Calculated properties

With DFT-r2SCAN, we obtain for HfSiTe (P4/nmm) a density of states within about 0.2 eV of the Fermi energy of 0.159 states/eV per atom.